r2SCAN+rVV10 gives the reaction P-O + H2O → P-OH + H-O of one molecule with one P-O bond in BPSG oxide with atomic ratios B/Si = 3/14 and P/Si = 2/14 (simulation cell Si28B6P4O75) (at one 1.56 Å bond picked as typical, with the attacked P bonded to 4 O, and the leaving O to 1 P and 1 Si at an angle of 151° to the bond, before the molecule comes) (remark: the glass is a bond-switching model) a partial charge of the attacked phosphorus from Bader analysis of 3.76 e and a q_Bader(leaving O) of -1.60 e.